Simulation summary

mBEEF run on intermetallic MgScHf, (100)-oriented film, thickness: approx. 8 Å finished: density of states within about 0.2 eV of the Fermi level = 1.173 states/eV per atom
DFT-LDA run on orthorhombic intermetallic PtAu4Ag in Cmc21 (remark: doubtful: it includes the strain energy of another functional's geometry) finished: energy of formation = 0.0 eV/atom
BEEF-vdW run on MgV2P2O10 in C2/m, Cr substituting for V, 1 in 6 (remark: doubtful: it includes the strain energy of another functional's geometry) finished: substitution energy = 2.0 eV
MACE-MPA-0 (machine-learned potential) run on tetragonal intermetallic MoIr3Al2 in P4/mmm finished: elastic constant C44 = 161.0 GPa, Poisson's ratio (Hill average) = 0.285, longitudinal speed of sound in a polycrystal = 5.869 km/s, transverse speed of sound in a polycrystal = 3.217 km/s, elastic Debye temperature = 442.3 K
HSE06 hybrid DFT run on tetragonal FrNa2SbS4 in I-42m finished: calculated widest gap near the Fermi level = 3.455 eV, calculated gap between filled and empty levels = 3.455 eV
r²SCAN+SOC run on tetragonal intermetallic YSc2Al in P4/mmm, Hf_{Y} center, 1 out of 8 finished: substitution energy = 0.1 eV
PBEsol+DMFT run on cubic chromium cobalt germanide Cr2CoGe (110) surface in F-43m, thickness t = 6.0 Å finished: largest lasting moment of a d shell in the paramagnet = 2.826 μB, largest instantaneous moment of a d shell = 3.293 μB
optB86b-vdW run on Zr6RuBi2 in P31m, neutral Zr-on-Bi antisite, 27-atom cell, from the pure elements (remark: doubtful: it includes the strain energy of another functional's geometry) finished: defect formation energy = 1.8 eV
BEEF-vdW run on tetragonal intermetallic Ca4Ag3Bi8 in P-4m2, neutral V_{Bi} center (site 2 of 4), 30 atoms per supercell finished: density of states within about 0.4 eV of the Fermi level = 0.469 states/eV per atom
r2SCAN meta-GGA run on intermetallic NbWMo, (110)-oriented film, thickness ≈ 8 Å, indexed as {10-10} in the underlying hexagonal cell, Ta substituted for the outermost W finished: work function = 3.8 eV
HSE06 hybrid DFT run on orthorhombic calcium tin antimonide Ca5Sn2Sb in Fmmm, In_{Sn} center, 1 out of 8 finished: density of states within about 0.4 eV of the Fermi level = 0.286 states/eV per atom
PET-MAD-S 1.6 (machine-learned potential) run on HT-TiPtGe in Pnma, (010) surface, 7.7 Å film finished: surface energy = 2.1 J/m2
r2SCAN meta-GGA run on tetragonal aluminum phosphide AlP (001) surface in P42/mnm, thickness t = 7.8 Å finished: ionization energy = 6.0 eV
DFT-LDA run on rhombohedral intermetallic IrPd3Al4 in R3, neutral V_{Ir} center, supercell size: 32 atoms, reference: pure elements (remark: doubtful: it includes the strain energy of another functional's geometry) finished: defect formation energy = 2.3 eV
r2SCAN meta-GGA run on Sn6Si3Ge in Cm finished: volume = 29 Å³/atom
r2SCAN meta-GGA run on triclinic Os2Sb2TeS in P-1 finished: energy of formation = -0.2 eV/atom
r2SCAN meta-GGA run on CoNi4Cu5 in C2/m finished: net moment = 0.4 μB/atom
HSE06 hybrid DFT run on orthorhombic In2SnTeO8 (010) surface in Cmmm, thickness t = 10.5 Å finished: calculated smallest direct gap = 2.673 eV
HSE06 hybrid DFT run on monoclinic rubidium platinum telluride Rb2PtTe2 in C2/m finished: calculated widest gap near the Fermi level = 1.706 eV, calculated gap between filled and empty levels = 1.706 eV
HSE06 hybrid DFT run on tungsten telluride W3Te4, (10-11)-oriented film, thickness: approx. 14 Å finished: calculated band gap = 0.0 eV
HSE06 hybrid DFT run on monoclinic lithium barium gallium phosphide LiBaGaP2 (001) surface in C2/m, thickness t = 8.3 Å finished: calculated smallest direct gap = 1.500 eV
r²SCAN+SOC run on tetragonal intermetallic Au3In4Sn2 (100) surface in I-4m2, thickness t = 4.6 Å finished: density of states within about 0.2 eV of the Fermi level = 0.502 states/eV per atom
HSE06 hybrid DFT run on KLaS2 in R-3m, (11-20) surface, 8.5 Å film finished: mean distance to the nearest neighbour = 2.858 Å, distance between the film's outermost nuclei = 6.374 Å, shortest distance between two atoms = 2.723 Å
r²SCAN+rVV10 run on orthorhombic rubidium potassium aluminum fluoride RbKAlF5 in Pmmm, neutral V_{Al} center, 32 atoms per supercell finished: calculated widest gap near the Fermi level = 6.880 eV, calculated gap between filled and empty levels = 0.142 eV
DFT (PBEsol) run on Hf2Ti3Ge4 in P21/c finished: density of states within about 0.4 eV of the Fermi level = 0.601 states/eV per atom
DFT (PBEsol) run on monoclinic Sr2N2Cl (010) surface in C2/c, thickness t = 4.1 Å finished: surface energy = 0.7 J/m2
HSE06 hybrid DFT run on Ti4NiZn in P4/mmm, (110) surface, 4.2 Å film finished: density of states within about 0.2 eV of the Fermi level = 0.730 states/eV per atom
HSE06 hybrid DFT run on orthorhombic cadmium manganese mercury telluride Cd2MnHgTe4 in Pmm2, Fe_{Mn} center, 1 out of 4 (remark: doubtful: it includes the strain energy of another functional's geometry) finished: substitution energy = 0.8 eV
HISS run on In8Se, (100) film, about 11 Å thick, with Ga for the outermost In (remark: doubtful: this k-mesh is coarse for a metal) finished: work function = 4.0 eV
DFT-LDA run on cubic intermetallic Zr4Bi3 in I-43d, Cd_{Bi} center, 1 out of 12 (remark: doubtful: it includes the strain energy of another functional's geometry) finished: substitution energy = 0.9 eV
DFT-LDA run on orthorhombic Ta3WS6Se2 in Imm2, neutral V_{Se} center, supercell size: 24 atoms, reference: pure elements (remark: doubtful: it includes the strain energy of another functional's geometry) finished: defect formation energy = 2.3 eV
rVV10 run on Zr3VSe8 in R-3m finished: energy of formation = -1.1 eV/atom